DFT results

Within DFT (r2SCAN), a neutral Li-on-C antisite in LiC [Immm] (32-atom cell, C-rich) (remark: doubtful: it includes the strain energy of another functional's geometry) is found to have a defect formation energy of 4.32 eV. Within DFT (PBE), the (11-20) surface of CaCd2As2 [P-3m1] (8.7 Å film) is found to have an electron affinity of 3.73 eV. A neutral Ru antisite on the Ir site in RuIrO4 [P-421m] (24-atom supercell) was studied in DFT (PBEsol), where its density of states within about 0.4 eV of the Fermi level equals 0.522 states/eV per atom. Within PET-OMat-S (machine-learned potential), Mn3Ge [Pm-3m] is found to have an energy of formation of -0.14 eV/atom.